Computed values

We ran PET-OMat-S (machine-learned potential) on the Ni-Cu-In compound NiCuIn₂ (C2/m) (remark: without LO-TO splitting) and found that its highest Γ-point phonon frequency is 228 1/cm.
When mercury zinc tin phosphide (HgZn₂Sn₃P₆) (P4̄m2) ((001)-plane biaxial strain: +1.5%) is calculated with PET-OMat-S (machine-learned potential), the atomic volume is 25 Å3/atom.
We ran DFT-r2SCAN on rock-salt RbBr (Fm-3m) (at 0.5 GPa) and found that its m.p. is 971.3 K. As measured, RbBr (face-centred cubic, Fm-3m) at ambient pressure has a melting point of 693 °C.
We ran rigid-ion Morse (force field) on ordered Zr₀.₇₅Ti₀.₂₅O₂ (Pmmm) and found that its atomic volume is 11 Å3/atom.